First-principles data

Calculations on Rh-on-Rh(111) thermal ALD (precursor: Rh(acac)(CO)₂, first co-reactant: CH₃CH₂I, second co-reactant: H₂) (doses: 10 Pa for 2 s then 100 Pa for 10 s then 100 Pa for 10 s, with 5 s purges, acac: acetylacetonate) with a mean-field microkinetic model on rev-vdW-DF2 (worse than guessing on published processes) (remark: this model missed its lab check; the model has no sink for the precursor's carbon, so any that stays limits growth; no sign that the precursor is stable; saturation is unsure, as dense layers rebuild the surface; the precursor may go on decomposing, so the real window may end far lower; the film may be impure; the window has gaps) yield an ALD process window, max. temperature (50–400 °C scanned) of 275 °C.

Calculations on the gas-phase dissociative electron attachment e⁻ + MoOCl(NMe2) → MoCl(NMe2)⁻ + O with ωB97M-V//ωB97X-D3(BJ) (remark: not checked against measurements; a ground state's spin is unsure) yield a thermodynamic threshold (T = 0 K) of 5.37 eV.

Calculations on the reaction Ti-O + H2O → Ti-OH + H-O of one molecule with one Ti-O bond in amorphous TiO2 (at the bond with the lowest transition state found) with PBE0-D3(BJ) on r2SCAN+rVV10 geometries (remark: barely checked against measurements; a learned potential made the glass; probably about 0.2 eV too low, to judge by coupled cluster on molecules; the search is unsure in glasses with a metal; the attacked bond doesn't fully break) yield an energy barrier relative to the most stable pre-reaction complex at the bond of 0.51 eV.

Calculations on the Si-terminated Mo₃Si(110) slab with Pt substituted at one Si site 3.2 Å below the surface with rev-vdW-DF2 (remark: this method missed its lab check on pure metals) yield a substitutional energy of Pt at the Si site (μ_Pt and μ_Si from the pure solids) of 0.71 eV.

Calculations on an H atom (neighbours Ga at 1.60 Å (which has 3 O), In at 1.98 Å (4 O); nearest O at 2.51 and 2.56 Å) at an O vacancy holding one H (charge -1; as H on metal; the missing O was bonded to 2 In, 1 Ga and 1 Zn; nearest metals Zn at 1.8 Å, In at 1.8 Å, Ga at 1.9 Å, In at 2.7 Å and Ga at 3.3 Å) in amorphous phase of InGaZnO₄ (270 K/ps quench) with HSE06 on r2SCAN geometries (remark: such values missed their lab check, which had only other elements; a learned potential made the glass; it may ionize in a larger cell; metals trap two of the electrons, and in HSE06 such forms are almost never as stable as charge +1; includes a lasting rearrangement of the glass) yield a C_Q (e²qQ/h) of ²H of 0.088 MHz and a quadrupolar asymmetry parameter η_Q of 0.12.

Calculations on the reaction AlH(N(CH3)2)2* → Al(N(CH3)2)2* + H* on Al/Ni-terminated NiAl(110) with optB88-vdW//rev-vdW-DF2 (remark: this method puts whole depositions too far uphill) yield an energy of reaction with all species adsorbed separately of 0.05 eV.

With PBEsol, we obtain for tetragonal AsPt₅Zn in P4/mmm (r2SCAN-relaxed structure) a ρ₀λ product along a (constant mean free path approximation) of 14.7 ×10⁻¹⁶ Ω m², a ρλ along the c axis at constant λ of 14.4 ×10⁻¹⁶ Ω m² and a ρλ (constant λ, from direction-averaged σ) of 14.6 ×10⁻¹⁶ Ω m².

With ωB97M-V//ωB97X-D3(BJ), we obtain for the gas-phase reaction Al(CH3CH(CH3)O)(CH3)2 + Si(NH2)(OSiH3)3 → Al(CH3)2(NH2) + Si(OSiH3)3(OCH(CH3)2) (second reactant: a molecular model of an amino group on oxide; surface modeled: silicon oxynitride) an Eckart tunneling correction factor for the highest transition state at 100 °C of 1, an Eckart tunneling correction factor for the highest transition state at 200 °C of 1, an Eckart tunneling correction factor for the highest transition state at 300 °C of 1 and an Eckart tunneling correction factor for the highest transition state at 400 °C of 1.

With HSE06, we obtain for Zn on B's site in BN in F-43m (charge +1, 2 unpaired electrons) (remark: rough, as its spin state depends on the k-points) a d(Zn–N) to the closest N atom of 1.78 angstrom, a k_stretch(Zn–N) for the nearest N of 22.5 eV/Å², a 2nd to 4th shortest Zn–N interatomic distance of 1.83 angstrom and a bond-stretching force constant between zinc and each of its 2nd to 4th closest nitrogen atoms of 14.3 eV/Å².

Calculations on an additional aluminum atom in the amorphous CaMgSi₂O₆ matrix (in the +2 charge state, mean over the most stable site of each cell) with r2SCAN (remark: this method missed its lab check; a learned potential made the glass; charge or spin leaves the guest in some cells) yield a d_NN of Al of 1.75 angstrom.

Calculations on F at an interstitial site in amorphous In-Ga-Zn oxide (In:Ga:Zn = 2:1:3 at. ratio) (site where it relaxes to a fluoride ion in the -1 charge state, F coordinated to Ga (1.86 Å) and In (2.23 Å), Fermi level at the CBM, relative to ½F₂) with HSE06 (relaxed in HSE06) (remark: a learned potential made the glass; not checked against measurements; one site in one model) yield a formation energy of the defect in the -1 charge state of -3.12 eV.

With spin-polarized r2SCAN+rVV10 on geometries relaxed without spin, we obtain for a short-circuited IrO₂(100)/AlN(0001)/IrO₂(100) capacitor with a wurtzite film and O-terminated electrodes (single polar domain, 8 cation layers thick, IrO₂ (rutile structure) strained to the film's in-plane lattice) (remark: the same calculation in HSE06 missed its lab check; an electrode reconstructed; an interface reacted) an n-type SBH (polarization away from the interface) of 3.60 eV, a φ_Bn at the interface where P points from the film into the electrode of 3.29 eV, a hole barrier height for polarization directed away from the interface of 1.32 eV and a φ_Bp at the interface where P points from the film into the electrode of 1.63 eV.